Simulation summary

compound; space group; case; functional; remark; result
C; Fd-3m; interstitial Pt; r²SCAN; "the spin is unsure; a lower state may be missing"; m_loc(Pt), q = -1, PAW-sphere projection 0.26 μ_B
bixbyite yttrium oxide; -; platinum interstitial; r²SCAN; "the spin is unsure; a lower state may be missing"; "m_loc(Pt), q = +3, PAW-sphere projection 0.50 μ_B; m_loc(Pt), q = -3, PAW-sphere projection 0.09 μ_B"